compound, space group, system, method, remark, highest Γ-point phonon frequency [cm-1]
Sc6N3S2O, "C2/m, No. 12", -, r2SCAN meta-GGA, without LO-TO splitting, 505
Cr2Se3, R-3c, -, PET-OMat-S (machine-learned potential), without LO-TO splitting, 260
Fr4Na4Te3Se, "I4mm, No. 107", +1% axial strain in the [110] direction, HSE06 hybrid DFT, without LO-TO splitting, 180
Nb11Ni, "Immm, No. 71", -, DFT (PBEsol), without LO-TO splitting, 240
SbAlPAs, "R3m, No. 160", -, r2SCAN meta-GGA, without LO-TO splitting, 392
Cd5SSe3Te, "R3m, No. 160", -, r2SCAN meta-GGA, without LO-TO splitting, 275
CaB2GeO6, R-3, -, r2SCAN meta-GGA, without LO-TO splitting, 1233
CsCl-type TiAl, -, -, SevenNet-l3i5 (machine-learned potential), without LO-TO splitting, 347